r2SCAN on HSE06 geometries gives the As_Si-Ge_Si complex in low quartz (SiO2) (charge state 0, total spin 1/2, approximate point group C1) (remark: this charge is never the stable one) a net spin on all the As atoms of 0.36 electrons, a net spin on all the Ge atoms of 0.00 electrons, a net spin on all the O atoms of 0.64 electrons and a net spin on all the Si atoms of 0.01 electrons. B3LYP-D4/C-PCM gives the intermediate of the aqueous Si(OH)2F-OSiH3 + HF2⁻ reaction (Si–O cleavage, SiO2 cluster model) (3 further explicit waters, etchant at 1 mol/L, associative path; at this point: adduct) a Si-O distance (bond to the leaving group) of 1.662 Å. PW6B95-D3(BJ)//ωB97X-D3(BJ) gives the gas-phase protolysis Si(CH3)3(N(CH3)2) + HCl → SiCl(CH3)2(N(CH3)2) + CH4 (remark: the same calculation in ωB97M-V missed its lab check on activation energies) an activation enthalpy at 298 K (from separated reactants, singlet path) of 116.0 kJ/mol. ωB97M-V//r2SCAN+rVV10 gives AlCl3 on the 2×1 reconstructed Ge(100) surface terminated by one Cl per dimer atom (molecularly adsorbed at 0.78 per nm²) (remark: not checked against measurements) an adsorption energy (against half a free Al2Cl6 molecule) of -0.37 eV. ωB97M-V//PBE0-D3(BJ) predicts that the gas-phase reaction AlH2(iPr-amd) → AlH(iPr-amd) + H (iPr-amd: N,N'-diisopropylacetamidinate) (remark: not checked against measurements) has a reaction enthalpy at 298 K of 376.9 kJ/mol. PBEsol on rescaled r2SCAN geometries gives a free-standing 0.57 nm diameter [111] nanowire of RhAl (Pm-3m) (10 atoms per repeat, as Al5Rh5) (remark: not checked against measurements) an excess energy over the bulk crystal (0 K) of 1.515 eV/atom and an excess energy per nominal surface area (0 K) of 2.63 J/m². transition-state theory on rev-vdW-DF2//r2SCAN+rVV10 predicts that the reaction [C4H9S]* + Hf(NMe2)4 → NMe2* + [C4H9S]Hf(NMe2)3 (Hf(NMe2)4 = tetrakis(dimethylamido)hafnium) at a full inhibitor layer of butanethiol (bound by BuSH + OH* → C4H9S* + H2O; 3.0 per nm²), less one molecule per cell, on hydroxylated (-111) surface of monoclinic ZrO2, with 4.5 bridging OH groups per nm² (1.33 nm² slab cell, gas phase at 10 Pa) (remark: not checked against measurements; no saddle was found; the adsorbed product is only the whole precursor, with a bridging ligand; the products lie above the transition state; with estimated vibrations) has a log10 of the net rate per site in s⁻¹, ignoring competing reactions (150 °C) of -4.9, a log10 of the net rate per site in s⁻¹, ignoring competing reactions (250 °C) of -3.4 and a log10 of the net rate per site in s⁻¹, ignoring competing reactions (350 °C) of -2.3. r2SCAN + T-matrix and Boltzmann transport predicts that the P_i defect in 4H-SiC (P6_3mc, no. 186) (4H host, orientation-averaged, 1×10²⁰ defects per cm³ in charge state +1, scattering by free electrons and holes omitted) (remark: this method missed its lab check on dopants that give free carriers; the defect's scattering is probably a little low) has a lattice thermal conductivity at 200 K of 258 W/(m K), a lattice thermal conductivity at 400 K of 117 W/(m K) and a lattice thermal conductivity at 600 K of 81.8 W/(m K). LDA predicts that wurtzite GaN with titanium substituted on 18.8% of cation sites and a compensating cation-vacancy concentration of 6.25% of cation sites (no applied stress, one SQS realization with cell contents Ga36Ti9N48) (remark: not checked against measurements) has a static permittivity perpendicular to c (at fixed strain) of 10.89 and a static permittivity along c (at fixed strain) of 12.97. DD-RSH-CAM gives Si on O's site in alpha-Ga2O3 (R-3c) (remark: a charge may not be stable; the host's gap may be too wide) a transition level above valence band (0/-2) of 5.57 eV and a transition level below conduction band (0/-2) of 0.33 eV. PBEsol + Boltzmann transport with a constant mean free path gives cubic SnPt2Sc (Fm-3m, no. 225) (relaxed using the r2SCAN functional) (remark: the same calculation in r2SCAN missed its lab check; the lattice has imaginary phonons at 295 K in one or more functionals) an apparent carrier density from the size of the mean Hall coefficient at 295 K of 68.6 ×10²² cm⁻³ and a Hall mobility at 295 K per nm of mean free path of 0.0895 cm²/(V s). ωB97M-V without VV10//ωB97X-D3(BJ) gives gaseous [NbF5]2 (name: niobium pentafluoride dimer) a dipole moment of 0.00 D. rev-vdW-DF2 predicts that Ta(C2H5)F4* dissociation to TaF4* + C2H5* on Al3Ta(110)-Al (remark: the saddle has no imaginary mode on a rigid slab; the saddle is mainly another motion than the bond's breaking) has a Ta-C distance in the transition state (breaking bond) of 3.50 Å, a net Bader charge on the adsorbate in the transition state of -2.11 e and a zero-point correction to the forward barrier of -0.02 eV. HSE06 (partly with r2SCAN force constants) + T-matrix and Boltzmann transport predicts that Ni on B's site in BN (F-43m) (neutral, 3 unpaired electrons) (remark: the same calculation in r2SCAN missed its lab check; leaves out scattering by the defect's spin or reorientation; from a small supercell, whose images affect the defect strongly) has a lattice thermal conductivity at 300 K (1e17 defects/cm³) of 900 W/(m K), a lattice thermal conductivity at 300 K (1e18 defects/cm³) of 867 W/(m K), a lattice thermal conductivity at 300 K (1e19 defects/cm³) of 720 W/(m K), a lattice thermal conductivity at 300 K (1e20 defects/cm³) of 388 W/(m K) and a lattice thermal conductivity at 300 K (1e21 defects/cm³) of 126 W/(m K). HSE06 (partly with r2SCAN force constants) + T-matrix and Boltzmann transport gives the As_Si defect in beta-Si3N4 (P6_3/m, no. 176) (charge state -1, off-site As (interstitial–vacancy-like), free-carrier scattering neglected, defect concentration 1×10²⁰ cm⁻³, directionally averaged) (remark: the same calculation in r2SCAN missed its lab check on dopants that give free carriers; the defect's scattering is probably a little low; may not be converged in the phonon mesh; this method makes the pure crystal's conductivity far too high) a lattice thermal conductivity at 300 K (with only the defect's force-constant change) of 106 W/(m K). PBEsol + dilute-defect thermodynamics with r2SCAN vibrations predicts that the V_Al defect in cubic AlPt (P2_13, no. 198) (remark: the same calculation in r2SCAN missed its lab check on diffusion in compounds) has a log10 of the equilibrium concentration per lattice site at 400 °C (stoichiometric crystal) of -13.4, a log10 of the equilibrium concentration per lattice site at 400 °C (0.2 at.% excess Al) of -19.6 and a log10 of the equilibrium concentration per lattice site at 400 °C (0.2 at.% excess Pt) of -9.1.